First-principles data

formula  symmetry  method  heat of formation [eV/atom]
Gd3CdO  No. 166  PBEsol  -1.37